Simulation summary

According to optB88-vdW on rev-vdW-DF2 geometries, an ordered monolayer of the alkyne C10H18 (R-C≡CH → RCC* + ½ H2, R = octyl) on clean Ni(111) (grafting density 5.5 molecules/nm², 2 per simulation cell) (remark: not checked against measurements; uncertain by about 0.2 μB) has a change in the ferromagnetic slab's spin magnetic moment on monolayer formation of -1.2 μB per molecule.

According to optB88-vdW on rev-vdW-DF2 geometries, an ordered monolayer of the carboxylic acid C12H24O3 (R-COOH → RCOO* + ½ H2, R = 11-hydroxyundecyl) on clean Co(0001) (grafting density 4.76 molecules/nm², 1 per simulation cell) (remark: not checked against measurements; uncertain by about 0.2 μB) has a change in the ferromagnetic slab's spin magnetic moment on monolayer formation of -0.1 μB per molecule.